First-principles data

## BaSrTiRuO6 in P4mm
MACE-MPA-0 (machine-learned potential) results
average volume per atom: 12.9 Å^3/atom